{"formula": "hexagonal InAlO₃", "sg": "P6₃/mmc", "xc": "hybrid DFT (HSE06)", "volume [Å³/atom]": 10.8}
{"formula": "triclinic ordered Ga₀.₅Al₁.₅S₃", "sg": "P1", "xc": "DFT (r2SCAN)", "shear modulus [GPa]": 26, "Young's modulus [GPa]": 64}